First-principles data

We ran HSE06+D3(BJ) on P substituting for S (site 1 of 2) in GaSH [P1] (1 in 8) (remark: doubtful: it includes the strain energy of another functional's geometry) and found that its substitution energy is 2.43 eV.
When Pt replacing Ru in Ru3Rh [No. 194] (1 in 18) is calculated with OFR2 (remark: doubtful: it includes the strain energy of another functional's geometry), the substitution energy is 0.12 eV.
When Mo replacing Pd in B2 PdAl (1 in 16) is calculated with r2SCAN (remark: doubtful), the substitution energy is 1.57 eV.
When Rh replacing Ru in pyrite-type ruthenium dioxide (1 in 8) is calculated with r²SCAN-L (remark: doubtful: it includes the strain energy of another functional's geometry), the substitution energy is 0.41 eV.
We ran r2SCAN on W replacing vanadium in VNi2Ga [No. 139] (1 in 8) (remark: doubtful: it relaxed to a cell whose proportions differ from the given one's by over 8%) and found that its substitution energy is 1.12 eV.
When Sr replacing Ba (site 3 of 3) in Ba4Nb2O9 [No. 176] (1 in 8) is calculated with SevenNet-0+D3(BJ) (machine-learned potential), the substitution energy is -0.20 eV.
When Li replacing vanadium in rhombohedral vanadium sesquioxide (1 in 16) is calculated with GAM (remark: doubtful: it includes the strain energy of another functional's geometry), the substitution energy is -0.80 eV.
We ran MS-PBEl on Sb replacing Si in W2Mo4C5Si [No. 156] (1 in 4) (remark: doubtful: it includes the strain energy of another functional's geometry) and found that its substitution energy is 2.19 eV.
When Ge replacing Al in AgCuAl2S4 [No. 121] (1 in 8) is calculated with PBEsol, the substitution energy is 2.51 eV.
When W replacing Ta in TaPtZn2 [No. 99] (1 in 8) is calculated with MACE-MPA-0 (machine-learned potential), the substitution energy is 0.68 eV.
When Bi substituting for As (site 1 of 2) in La5As4S [Fmmm] (1 in 12) is calculated with PBEsol, the substitution energy is 1.51 eV.
When Sn replacing Al (15-fold site) in Nb3CrAl2C2 [No. 156] (1 in 8) is calculated with rev-vdW-DF2 (remark: doubtful: it includes the strain energy of another functional's geometry), the substitution energy is 0.71 eV.
We ran PET-OMat-S (machine-learned potential) on Sc replacing Ca in Ca3AuSn3Ge2 [No. 157] (1 in 9) and found that its substitution energy is 0.47 eV.
We ran SevenNet-l3i5 (machine-learned potential) on N substituting for C in LaCO [C2/m] (1 in 8) and found that its substitution energy is -2.03 eV.
We ran r²SCAN+D3(BJ) on Ge replacing C in Y2CI2 [No. 166] (1 in 7) and found that its substitution energy is -0.53 eV.
We ran optB88-vdW on Pb substituting for In (next to 4 Ag and 6 Au) in Au3Ag2In3 [C2/m] (1 in 9) (remark: doubtful: it includes the strain energy of another functional's geometry) and found that its substitution energy is 0.35 eV.
When Al substituting for Ga in Ba2Mg2Ga [P-1] (1 in 6) is calculated with r2SCAN, the substitution energy is 0.50 eV.
When Si replacing Al in BaMg5Al2 [No. 71] (1 in 16) is calculated with HSE06, the substitution energy is -0.42 eV.
When Si substituting for Ga (next to 1 Fe and 10 Ga) in MnFeGa12 [Amm2] (1 in 24) is calculated with PBEsol (remark: doubtful: the cells may differ in a second way, such as a distortion that only some of them made, so their differences needn't come from the stated change), the substitution energy is 0.43 eV.
We ran r2SCAN on Zn substituting for Cu (next to 4 As and 6 Cu) in CaCu4As2 [R-3m] (1 in 16) and found that its substitution energy is 0.15 eV.
We ran vdW-DF2 on Cd replacing Cu in MgCu2GeTe4 [No. 121] (1 in 8) and found that its substitution energy is -0.33 eV.
We ran r²SCAN+D3(BJ) on Ga substituting for Hf in rock-salt HfC [Fm-3m] (1 in 16) and found that its substitution energy is 6.01 eV.
We ran PBEsol on Hg replacing Al in Sr3Al2Ge4 [No. 12] (1 in 6) and found that its substitution energy is 0.37 eV.
We ran SevenNet-0 (machine-learned potential) on Sr substituting for Na in NaO3Cl [P213] (1 in 8) and found that its substitution energy is -3.20 eV.
When As replacing P (next to 6 Ru and 3 Ti) in TiRuP [No. 157] (1 in 9) is calculated with r2SCAN, the substitution energy is 1.11 eV.
When Ni replacing Zn (4-fold site) in CaZn3Al [No. 107] (1 in 15) is calculated with r2SCAN, the substitution energy is 0.02 eV.
When Au replacing Ag (next to 9 Ag and 3 Cu) in Ag2Cu5Al5 [No. 156] (1 in 8) is calculated with PBEsol, the substitution energy is -0.26 eV.
We ran PBEsol on Li substituting for Ag (site 13 of 17) in Ag17Cu3 [P1] (1 in 34) and found that its substitution energy is -0.55 eV.
When Zr substituting for In in φ-AgIn2 [I4/mcm] (1 in 16) is calculated with PBEsol, the substitution energy is 0.06 eV.
We ran vdW-DF2 on Ta replacing Hf in HfIrRhSn [No. 119] (1 in 8) (remark: doubtful: it includes the strain energy of another functional's geometry) and found that its substitution energy is 1.51 eV.
When Ni replacing Pd in PtPdCu6 [No. 123] (1 in 4) is calculated with r²SCAN+rVV10 (remark: doubtful: it includes the strain energy of another functional's geometry), the substitution energy is 0.65 eV.
When Al replacing Zn (site 2 of 2) in ordered Mg0.25Hg0.25Zn0.5Te [No. 160] (1 in 8) is calculated with HSE06 (remark: doubtful: it includes the strain energy of another functional's geometry), the substitution energy is 1.33 eV.